Computed values

According to SevenNet-l3i5 (machine-learned potential), MgBe2Zn2S5 in R3m (-2% biaxial strain in the (10-10) plane) has an energy relative to the unstrained structure of 6.400 meV atom⁻¹ and an average in-plane stress (tensile positive) of -2.813 GPa.

According to HSE06 hybrid DFT, D03 Fe3Si (+2.4% uniaxial strain along [001], other dimensions held) (remark: doubtful) has an energy relative to the unstrained structure of -6.248 meV atom⁻¹ and an applied uniaxial stress (σ > 0 for tension) of -0.242 GPa.

According to Stillinger-Weber (force field), Cd4SeTeS2 in Amm2 (+1.6% biaxial strain in the (100) plane) has an energy relative to the unstrained structure of 4.632 meV atom⁻¹ and an average in-plane stress (tensile positive) of 1.659 GPa.

According to PET-OMat-S (machine-learned potential), B2 CoFe in Pm-3m (+3% biaxial strain in the (110) plane) has an energy relative to the unstrained structure of 20.43 meV atom⁻¹ and an average in-plane stress (tensile positive) of 9.057 GPa.

According to rev-vdW-DF2, Hg3GeO4 in P1 (+1.5% biaxial strain in the (100) plane) has an energy relative to the unstrained structure of 1.930 meV atom⁻¹ and an average in-plane stress (tensile positive) of 1.349 GPa.

At the DFT (PBEsol) level, BaSr2Ti3O9 in P4/mmm (+3% biaxial strain in the (100) plane) shows an energy relative to the unstrained structure of 22.38 meV atom⁻¹ and an average in-plane stress (tensile positive) of 9.610 GPa.

According to r2SCAN meta-GGA, ordered Sn0.2Si0.8 in I-4m2 (+1% biaxial strain in the (001) plane) has an energy relative to the unstrained structure of 2.105 meV atom⁻¹ and an average in-plane stress (tensile positive) of 1.464 GPa.

According to PET-OMAD-S+D3(BJ) (machine-learned potential), GeI3 in R-3 (-1.5% biaxial strain in the (10-10) plane) has an energy relative to the unstrained structure of 1.508 meV atom⁻¹ and an average in-plane stress (tensile positive) of -0.477 GPa.

According to PET-OMat-S (machine-learned potential), Ru6Cu2IrCo6 in Cm (+0.8% uniaxial strain along [001]) (remark: not the ground state) has an energy relative to the unstrained structure of 0.805 meV atom⁻¹ and an applied uniaxial stress (σ > 0 for tension) of 2.573 GPa.

According to PET-OMat-S+D3(BJ) (machine-learned potential), C5H13N3O3 in P-1 (+1% biaxial strain in the (001) plane) has an energy relative to the unstrained structure of 0.276 meV atom⁻¹ and an average in-plane stress (tensile positive) of 0.488 GPa.

At the MACE-MPA-0+D3(BJ) (machine-learned potential) level, HfZrMoTiO8 in P222 (+0.8% uniaxial strain along [010]) shows an energy relative to the unstrained structure of 0.613 meV atom⁻¹ and an applied uniaxial stress (σ > 0 for tension) of 2.213 GPa.

At the PET-OMat-S (machine-learned potential) level, CaLaPt2Ni6B2 in P6/mmm (+1% biaxial strain in the (0001) plane) shows an energy relative to the unstrained structure of 2.246 meV atom⁻¹ and an average in-plane stress (tensile positive) of 2.577 GPa.

At the PET-MAD-S 1.6 (machine-learned potential) level, InSe in I4/mmm (-3% biaxial strain in the (110) plane) shows an energy relative to the unstrained structure of 19.87 meV atom⁻¹ and an average in-plane stress (tensile positive) of -4.651 GPa.

According to r²SCAN+D3(BJ), ScSiSe3 in R-3 (+4.5% biaxial strain in the (0001) plane) has an energy relative to the unstrained structure of 35.90 meV atom⁻¹ and an average in-plane stress (tensile positive) of 5.075 GPa.

According to rVV10, C6H4F8N2O6 in P-1 (+0.8% biaxial strain in the (100) plane) has an energy relative to the unstrained structure of 0.137 meV atom⁻¹ and an average in-plane stress (tensile positive) of 0.205 GPa.

At the PET-OMat-S (machine-learned potential) level, Sc4Zr2Al2SiC in I4/mmm (-1.2% uniaxial strain along [100]) shows an energy relative to the unstrained structure of 1.080 meV atom⁻¹ and an applied uniaxial stress (σ > 0 for tension) of -1.388 GPa.

According to rSCAN, ScTaO4 in Cmmm (+1% uniaxial strain along [010]) has an energy relative to the unstrained structure of 0.897 meV atom⁻¹ and an applied uniaxial stress (σ > 0 for tension) of 2.870 GPa.

According to MACE-MPA-0 (machine-learned potential), CsK2AsO4 in I-42m (-0.5% uniaxial strain along [110]) has an energy relative to the unstrained structure of 0.027 meV atom⁻¹ and an applied uniaxial stress (σ > 0 for tension) of -0.079 GPa.

According to r2SCAN meta-GGA, BeAg2SnSe4 in I-42m (-1% biaxial strain in the (001) plane) has an energy relative to the unstrained structure of 1.068 meV atom⁻¹ and an average in-plane stress (tensile positive) of -0.685 GPa.

At the EAM (force field) level, Co7Al in Fm-3m (+1.6% biaxial strain in the (001) plane) shows an energy relative to the unstrained structure of 1.865 meV atom⁻¹ and an average in-plane stress (tensile positive) of 1.489 GPa.

According to CHGNet 0.3.0 (machine-learned potential), Ba2BiTaO6 in R-3 (+1.2% shear strain between [1-100] and [0001]) has an energy relative to the unstrained structure of -0.159 meV atom⁻¹ and a shear stress τ of 0.197 GPa.

According to SevenNet-l3i5 (machine-learned potential), CrPtPdNi in P2/m (+0.8% biaxial strain in the (010) plane) has an energy relative to the unstrained structure of 1.659 meV atom⁻¹ and an average in-plane stress (tensile positive) of 2.453 GPa.

At the MACE-MPA-0 (machine-learned potential) level, Pt3AuZn4 in P4/mmm (+1.5% uniaxial strain along [100], other dimensions held) shows an energy relative to the unstrained structure of 2.268 meV atom⁻¹ and an applied uniaxial stress (σ > 0 for tension) of 3.127 GPa.

At the DFT (PBEsol) level, Li10SiP2Se12 in P4_2mc (+0.5% uniaxial strain along [100]) shows an energy relative to the unstrained structure of 0.046 meV atom⁻¹ and an applied uniaxial stress (σ > 0 for tension) of 0.136 GPa.

According to SevenNet-l3i5+D3(BJ) (machine-learned potential), HfSn4S8Se2 in C2/m (+1.5% biaxial strain in the (001) plane) has an energy relative to the unstrained structure of 2.117 meV atom⁻¹ and an average in-plane stress (tensile positive) of 0.948 GPa.

According to PET-OMat-S (machine-learned potential), RhPt2Cu4Ni in I4/mmm (-1.5% biaxial strain in the (001) plane, other dimensions held) has an energy relative to the unstrained structure of 7.427 meV atom⁻¹ and an average in-plane stress (tensile positive) of -6.313 GPa.

At the r2SCAN meta-GGA level, ordered SnS0.2Te0.8 in Imm2 (+3% biaxial strain in the (100) plane) shows an energy relative to the unstrained structure of 10.48 meV atom⁻¹ and an average in-plane stress (tensile positive) of 1.614 GPa.

At the DFT (PBEsol) level, delafossite CuInO2 (+3.38% shear strain between [0001] and [11-20]) shows an energy relative to the unstrained structure of 0.875 meV atom⁻¹ and a shear stress τ of 0.611 GPa.

According to PET-MAD-S 1.6 (machine-learned potential), gamma-Ti3O5 (-1.2% uniaxial strain along [100]) has an energy relative to the unstrained structure of 0.597 meV atom⁻¹ and an applied uniaxial stress (σ > 0 for tension) of -1.505 GPa.

At the r2SCAN meta-GGA level, NbRuFeIn in F-43m (+1.5% biaxial strain in the (001) plane) shows an energy relative to the unstrained structure of 7.724 meV atom⁻¹ and an average in-plane stress (tensile positive) of 5.382 GPa.

At the SevenNet-l3i5 (machine-learned potential) level, Zr2NiGeSi in C2/m (+2.4% biaxial strain in the (001) plane) shows an energy relative to the unstrained structure of 13.54 meV atom⁻¹ and an average in-plane stress (tensile positive) of 5.244 GPa.

According to r2SCAN meta-GGA, Ta2WGe2 in P4/mbm (+3% biaxial strain in the (001) plane, other dimensions held) (remark: doubtful) has an energy relative to the unstrained structure of 42.65 meV atom⁻¹.